Relaxed structures from a DFT study of the reaction O-H* + GaMe3 → O-GaMe2* + CH4 (first ligand exchange) on hydroxylated monoclinic HfO2(-111), with 2.3 terminal OH and 2.3 bridging OH per nm²

They can include metastable forms, forms that only their symmetry keeps from distorting, and reference structures, such as a clean host or a free molecule. Many lattices were held, and may come from another functional. Learned potentials proposed many of the starting structures, and made any amorphous part.

A slab (3 C, 1 Ga, 21 H, 36 Hf and 78 O atoms), relaxed in r2SCAN+rVV10 with the first 45 atoms held:
139
Lattice="11.8704 0 0 -4.9449 11.0328 0 0 0 27.5" pbc="T T F"
H 5.751 0.775 6.004
H 0.148 4.439 6
H 6.411 8.122 6.001
O 6.536 0.742 6.556
O 0.933 4.409 6.553
O 7.196 8.091 6.554
H 7.313 2.317 6.789
H 1.708 5.995 6.787
H -3.897 9.674 6.787
O 7.827 3.063 7.194
O 2.221 6.74 7.193
O -3.384 10.418 7.194
O 10.59 0.437 7.717
O 4.985 4.115 7.717
O -0.62 7.793 7.717
O 4.18 0.523 7.891
O -1.425 4.201 7.891
O 4.84 7.878 7.891
O 1.743 1.992 8.309
Hf 9.5 2.307 8.263
O 8.008 5.67 8.308
Hf 3.895 5.984 8.263
O 2.403 9.348 8.307
Hf -1.71 9.662 8.263
Hf 6.26 0.164 8.485
O 8.253 0.694 8.528
Hf 3.756 2.563 8.468
Hf 0.655 3.841 8.484
O 2.648 4.372 8.528
Hf -1.849 6.241 8.467
Hf 6.92 7.519 8.484
O -2.957 8.05 8.527
Hf 4.416 9.918 8.467
Hf 0.508 0.409 8.787
Hf 6.774 4.087 8.787
Hf 1.168 7.764 8.787
O 5.817 2.115 9.188
O 0.213 5.793 9.187
O 6.478 9.47 9.187
O -0.555 2.245 9.378
O 5.71 5.923 9.378
O 0.105 9.6 9.378
O 8.502 3.201 9.728
O 2.897 6.879 9.728
O -2.708 10.556 9.728
O 3.699 2.77 10.435
O -1.904 6.436 10.434
O 4.363 10.121 10.435
O 6.609 0.15 10.784
O 1.009 3.83 10.786
O 7.273 7.52 10.79
O 0.206 0.291 10.937
O 6.467 3.98 10.943
O 0.865 7.651 10.937
Hf 5.491 1.986 11.295
Hf -0.106 5.652 11.291
Hf 6.145 9.335 11.289
Hf -0.27 2.278 11.542
Hf 0.387 9.631 11.542
O 4.223 0.411 11.602
O -1.377 4.09 11.619
Hf 5.992 5.965 11.575
O 4.879 7.773 11.595
O 9.623 1.683 11.671
O 4.022 5.362 11.698
O -1.599 9.036 11.672
Hf -2.693 10.859 11.741
Hf 8.508 3.502 11.753
Hf 2.912 7.177 11.758
Hf 8.358 0.122 11.976
Hf 2.759 3.789 11.991
Hf -2.849 7.455 11.975
O 1.762 1.794 12.341
O 8.029 5.48 12.343
O 2.419 9.156 12.345
O 7.237 1.955 12.493
O 1.639 5.63 12.507
O -3.981 9.306 12.54
O 4.532 2.983 12.849
O -1.052 6.686 12.833
O 5.218 10.355 12.846
O -0.291 2.507 13.574
O 6 6.287 13.595
O 0.355 9.875 13.577
O 8.806 3.53 13.912
O 3.196 7.237 13.944
O -2.409 10.885 13.892
O 2.394 3.63 14.079
O -3.166 7.337 14.075
O 3.077 11.028 14.055
Hf 1.464 1.688 14.504
Hf 7.702 5.374 14.516
Hf 2.123 9.049 14.497
O 5.592 1.377 14.743
O -0.017 5.068 14.704
Hf -3.618 9.297 14.697
Hf 7.588 1.929 14.775
Hf 4.481 3.199 14.825
Hf 1.991 5.609 14.766
Hf -1.108 6.876 14.796
O 6.27 8.759 14.844
Hf 5.151 10.586 14.807
O 6.502 3.753 14.935
O 0.267 0.078 15.041
Hf -1.267 3.476 15.025
O 0.889 7.453 15.002
Hf -0.607 10.829 15.043
Hf 4.989 7.155 15.157
O 4.048 5.216 15.255
O 9.661 1.571 15.396
O -1.618 8.944 15.437
O 3.911 9.091 15.533
O 3.248 1.634 15.568
O -2.337 5.345 15.571
O 0.413 2.724 16.086
O 6.706 6.31 16.084
O 1.065 10.07 16.096
H 0.934 3.477 16.479
H 1.585 10.821 16.493
H 7.483 7.596 16.629
O 7.316 1.337 16.709
O 1.707 5.022 16.697
O 7.981 8.478 16.754
H 3.391 7.166 17.131
H 8.116 1.291 17.241
H -3.062 8.289 17.213
H 2.471 5.004 17.28
H 5.877 3.165 17.375
H 4.183 3.768 17.369
C 4.322 7.155 17.719
C 5.177 3.877 17.826
Ga 5.848 5.746 17.786
H 4.626 8.195 17.864
H 3.953 6.824 18.702
H 8.182 5.991 18.815
H 5.052 3.547 18.864
C 7.181 6.308 19.13
H 7.194 7.392 19.271
H 6.986 5.847 20.103

A slab (3 C, 1 Ga, 21 H, 36 Hf and 78 O atoms), relaxed in r2SCAN+rVV10 with the first 45 atoms held:
139
Lattice="11.8704 0 0 -4.9449 11.0328 0 0 0 27.5" pbc="T T F"
H 5.751 0.775 6.004
H 0.148 4.439 6
H 6.411 8.122 6.001
O 6.536 0.742 6.556
O 0.933 4.409 6.553
O 7.196 8.091 6.554
H 7.313 2.317 6.789
H 1.708 5.995 6.787
H -3.897 9.674 6.787
O 7.827 3.063 7.194
O 2.221 6.74 7.193
O -3.384 10.418 7.194
O 10.59 0.437 7.717
O 4.985 4.115 7.717
O -0.62 7.793 7.717
O 4.18 0.523 7.891
O -1.425 4.201 7.891
O 4.84 7.878 7.891
O 1.743 1.992 8.309
Hf 9.5 2.307 8.263
O 8.008 5.67 8.308
Hf 3.895 5.984 8.263
O 2.403 9.348 8.307
Hf -1.71 9.662 8.263
Hf 6.26 0.164 8.485
O 8.253 0.694 8.528
Hf 3.756 2.563 8.468
Hf 0.655 3.841 8.484
O 2.648 4.372 8.528
Hf -1.849 6.241 8.467
Hf 6.92 7.519 8.484
O -2.957 8.05 8.527
Hf 4.416 9.918 8.467
Hf 0.508 0.409 8.787
Hf 6.774 4.087 8.787
Hf 1.168 7.764 8.787
O 5.817 2.115 9.188
O 0.213 5.793 9.187
O 6.478 9.47 9.187
O -0.555 2.245 9.378
O 5.71 5.923 9.378
O 0.105 9.6 9.378
O 8.502 3.201 9.728
O 2.897 6.879 9.728
O -2.708 10.556 9.728
O 3.701 2.77 10.436
O -1.901 6.46 10.436
O 4.361 10.128 10.431
O 6.612 0.148 10.784
O 1.01 3.833 10.785
O 7.275 7.505 10.778
O 0.205 0.301 10.939
O 6.472 3.977 10.938
O 0.868 7.653 10.939
Hf 5.49 1.977 11.294
Hf -0.116 5.662 11.294
Hf 6.156 9.331 11.288
Hf -0.266 2.283 11.54
Hf 5.997 5.962 11.535
Hf 0.392 9.634 11.546
O 4.225 0.412 11.616
O -1.385 4.094 11.591
O 4.883 7.766 11.591
O 9.629 1.681 11.692
Hf 8.513 3.497 11.747
O 4.022 5.36 11.684
O -1.582 9.04 11.682
Hf 2.91 7.172 11.755
Hf -2.703 10.846 11.756
Hf 8.36 0.112 11.98
Hf 2.755 3.797 11.986
Hf -2.854 7.484 11.995
O 8.032 5.485 12.337
O 1.773 1.797 12.35
O 2.429 9.147 12.355
O 7.236 1.95 12.501
O 1.631 5.631 12.512
O -3.976 9.304 12.491
O 4.549 3.003 12.845
O 5.189 10.322 12.839
O -1.064 6.679 12.85
O -0.262 2.59 13.56
O 5.996 6.259 13.569
O 0.39 9.899 13.578
O 8.807 3.538 13.903
O 3.222 7.201 13.93
O -2.398 10.877 13.929
O 2.435 3.668 14.083
O -3.175 7.351 14.106
O 3.086 11.016 14.078
Hf 1.472 1.697 14.498
Hf 7.736 5.379 14.476
Hf 2.139 9.036 14.507
O 5.598 1.392 14.752
Hf 7.595 1.934 14.777
Hf 4.496 3.209 14.809
O -0.013 5.083 14.768
Hf 1.992 5.612 14.8
Hf -1.113 6.891 14.816
O 6.276 8.764 14.831
Hf 5.152 10.571 14.796
O 0.21 0.137 14.858
Hf -3.61 9.321 14.852
Hf -1.26 3.474 15.031
O 6.515 3.764 14.977
O 0.91 7.452 14.996
Hf -0.596 10.822 15.04
Hf 5.034 7.144 15.069
O 9.66 1.578 15.39
O 4.056 5.244 15.424
O -1.525 8.9 15.404
O 3.266 1.666 15.567
O -2.362 5.321 15.598
O 3.919 9.025 15.565
O 0.415 2.712 16.091
O 6.708 6.316 16.057
O 1.089 10.073 16.103
H 0.931 3.466 16.489
H 1.605 10.827 16.491
O 7.329 1.379 16.732
O 1.701 5.012 16.732
O -3.803 9.381 16.834
H 8.156 1.304 17.218
H 2.505 4.935 17.255
H -3.02 9.247 17.374
H 4.956 4.471 17.845
Ga 7.135 5.725 17.757
H 4.371 7.038 17.755
H -2.633 7.12 17.824
H 5.737 8.244 17.753
H 6.324 3.34 17.923
C 5.934 4.293 18.302
C 4.89 7.829 18.31
H 4.176 8.626 18.507
C 8.671 6.58 18.581
H -2.554 5.833 19.049
H 8.348 7.287 19.349
H 5.239 7.404 19.253
H 5.824 4.218 19.386

A slab (3 C, 1 Ga, 21 H, 36 Hf and 78 O atoms), relaxed in r2SCAN+rVV10 with the first 45 atoms held:
139
Lattice="11.8704 0 0 -4.9449 11.0328 0 0 0 27.5" pbc="T T F"
H 5.751 0.775 6.004
H 0.148 4.439 6
H 6.411 8.122 6.001
O 6.536 0.742 6.556
O 0.933 4.409 6.553
O 7.196 8.091 6.554
H 7.313 2.317 6.789
H 1.708 5.995 6.787
H -3.897 9.674 6.787
O 7.827 3.063 7.194
O 2.221 6.74 7.193
O -3.384 10.418 7.194
O 10.59 0.437 7.717
O 4.985 4.115 7.717
O -0.62 7.793 7.717
O 4.18 0.523 7.891
O -1.425 4.201 7.891
O 4.84 7.878 7.891
O 1.743 1.992 8.309
Hf 9.5 2.307 8.263
O 8.008 5.67 8.308
Hf 3.895 5.984 8.263
O 2.403 9.348 8.307
Hf -1.71 9.662 8.263
Hf 6.26 0.164 8.485
O 8.253 0.694 8.528
Hf 3.756 2.563 8.468
Hf 0.655 3.841 8.484
O 2.648 4.372 8.528
Hf -1.849 6.241 8.467
Hf 6.92 7.519 8.484
O -2.957 8.05 8.527
Hf 4.416 9.918 8.467
Hf 0.508 0.409 8.787
Hf 6.774 4.087 8.787
Hf 1.168 7.764 8.787
O 5.817 2.115 9.188
O 0.213 5.793 9.187
O 6.478 9.47 9.187
O -0.555 2.245 9.378
O 5.71 5.923 9.378
O 0.105 9.6 9.378
O 8.502 3.201 9.728
O 2.897 6.879 9.728
O -2.708 10.556 9.728
O 3.703 2.773 10.441
O -1.903 6.446 10.433
O 4.361 10.126 10.434
O 6.609 0.164 10.788
O 1.011 3.825 10.791
O 7.274 7.506 10.778
O 0.204 0.298 10.937
O 6.472 3.973 10.942
O 0.864 7.654 10.939
Hf 5.481 1.986 11.305
Hf -0.11 5.657 11.293
Hf 6.153 9.334 11.291
Hf -0.269 2.28 11.542
Hf 5.998 5.957 11.539
O 4.219 0.414 11.605
O -1.381 4.091 11.606
O 4.884 7.769 11.602
Hf 0.387 9.642 11.55
O 9.617 1.685 11.671
Hf 8.514 3.499 11.748
O 4.024 5.357 11.685
Hf 2.907 7.171 11.745
O -1.584 9.038 11.679
Hf -2.699 10.847 11.756
Hf 8.359 0.118 11.978
Hf 2.763 3.789 12.002
Hf -2.85 7.473 11.981
O 8.04 5.476 12.343
O 2.426 9.16 12.329
O 1.761 1.793 12.355
O 7.231 1.952 12.531
O 1.636 5.625 12.502
O -3.975 9.303 12.499
O -1.06 6.68 12.839
O 5.204 10.363 12.84
O 4.543 2.982 12.879
O -0.303 2.524 13.574
O 6.007 6.243 13.56
O 0.382 9.925 13.583
O 8.811 3.53 13.907
O 3.198 7.222 13.895
O -2.404 10.864 13.923
O 2.413 3.656 14.091
O -3.175 7.339 14.079
O 3.085 11.019 14.08
Hf 1.457 1.678 14.498
Hf 7.737 5.372 14.494
Hf 2.136 9.033 14.47
O -0.017 5.069 14.737
O 6.257 8.759 14.728
Hf 7.587 1.943 14.756
Hf 1.985 5.613 14.782
Hf -1.113 6.889 14.804
Hf -3.617 9.284 14.799
Hf 5.153 10.567 14.804
O 5.604 1.4 14.852
Hf 4.479 3.22 14.869
O 6.516 3.78 14.945
O 0.233 0.096 15.003
Hf -1.262 3.476 15.039
Hf 5.004 7.16 15.016
O 0.9 7.445 14.963
Hf -0.607 10.819 15.092
O 4.054 5.28 15.333
O 9.613 1.576 15.429
O -1.542 8.915 15.404
O 3.233 1.646 15.527
O -2.347 5.339 15.568
O 3.927 9.021 15.554
O 0.411 2.717 16.09
O 6.674 6.39 16.084
O 1.13 9.994 16.055
H 0.933 3.469 16.485
H 7.191 7.136 16.496
H 1.633 10.676 16.537
O 1.722 5.008 16.707
O 7.962 8.691 16.721
O 7.308 1.432 16.809
H 5.484 4.129 17.164
H 8.151 1.4 17.279
H 3.931 3.185 17.28
H 2.515 4.952 17.252
H -3.129 8.673 17.286
H 3.803 0.207 17.421
C 4.909 3.4 17.742
C 4.561 0.182 18.227
Ga 5.85 1.719 18.255
H 0.037 10.212 18.296
H 4.648 3.924 18.671
H 3.943 0.343 19.121
H 7.797 2.609 19.707
C 7.089 1.778 19.79
H 7.661 0.85 19.886
H 6.541 1.915 20.727
